When ilmenite NbNaO3 is calculated with r²SCAN, the ΔEf is -2.80 eV atom⁻¹. Experiment gives NbNaO3 (rhombic, Pbcm) a formation enthalpy of -1325 kJ/mol (298 K).
We ran GGA-PBEsol on CrRuCN (#187) and found that its ΔEf is 0.09 eV atom⁻¹.
When villiaumite (NaF) is calculated with GGA-PBEsol, the ΔEf is -2.70 eV atom⁻¹. Measurements on it find a formation enthalpy of -576.6 kJ/mol (villiaumite).
When ordered Zr0.25Ti0.75Si (#6) is calculated with GGA-PBE (remark: doubtful: it includes the strain energy of another functional's geometry), the ΔEf is -0.79 eV atom⁻¹.
When Ga2Zn3Pt3 (#6) is calculated with GGA-PBE, the ΔEf is -0.44 eV atom⁻¹.
We ran AM05 on ScIn4SbAs5N (#156) (remark: doubtful: it includes the strain energy of another functional's geometry) and found that its ΔEf is -0.05 eV atom⁻¹.
When PbVGe2 (P3m1) is calculated with GGA-PBE (remark: doubtful), the ΔEf is 0.22 eV atom⁻¹.
We ran GGA-PBEsol on ordered Ga0.5Sc0.5N (#123) and found that its ΔEf is -1.06 eV atom⁻¹.
We ran r2SCAN+rVV10 on Cr2OTeI2 (#25) and found that its ΔEf is -0.74 eV atom⁻¹.
We ran PET-MAD-S 1.6 (machine-learned potential) on Sn2GePb (#160) and found that its ΔEf is 0.11 eV atom⁻¹.
When TiZrCa2O6 (#25) is calculated with GGA-PBE, the ΔEf is -3.16 eV atom⁻¹.
We ran GGA-PBEsol on Mg2Pb2S3Se (#156) and found that its ΔEf is -0.81 eV atom⁻¹.